| compound | functional | remark | thermochemical threshold energy at 0 K [eV] |
|---|---|---|---|
| the gas-phase dissociative electron attachment e⁻ + RuCp(CO) → RuCp⁻ + CO | B2GP-PLYP-D3(BJ)//ωB97X-D3(BJ) | not checked against measurements; a ground state's spin is unsure | 2.09 |
| the gas-phase ion-pair formation e⁻ + TiMe4 → TiMe3⁺ + CH3⁻ + e⁻ | PBE0-D3(BJ)//ωB97X-D3(BJ) | not checked against measurements | 9.59 |